Calculated properties

Compound; Symmetry; Method; Result
RbTl3(CO3)Cl2; Pm; r2SCAN+rVV10; "D_calc 6.04 g/cm³; energy relative to competing phases 30 meV per atom; E_coh per atom 4.09 eV/atom"
trigonal ILaMgO6; P312, No. 149; DFT-PBE; enthalpy of formation -1.82 eV/atom
trigonal AgLaSe3Sn; P3m1, No. 156; r2SCAN+rVV10; magnetic moment per atom 0.00 μB/atom
orthorhombic C2CrO7Rb3; Cmmm, No. 65; r2SCAN+U; "largest site-resolved magnetic moment 2.24 μB; net magnetization 0.00 T; energy by which FM order is favored over the best competing order -131 meV per magnetic atom"
orthorhombic LiScSrTe3; Cmcm, No. 63; r2SCAN+rVV10; bulk elastic modulus 41 GPa
tetragonal Ru2SiTa; I4/mmm, No. 139; DFT-PBE; bulk elastic modulus 255 GPa
tetragonal CrO4Sb; I41md, No. 109; hybrid DFT (HSE06); calculated band gap 2.73 eV
monoclinic AuCl4Tl; C2/c, No. 15; r2SCAN with spin-orbit coupling; "r2SCAN spin splitting at the valence band maximum 0.000 meV; r2SCAN-calculated Rashba SOC parameter α of the VB edge 0.00 eV Å; spin splitting at the bottom of the conduction band with the r2SCAN meta-GGA 0.000 meV; Rashba coupling strength αR at the bottom of the conduction band in r2SCAN 0.00 eV Å; r2SCAN VBM valley splitting 0.000 meV"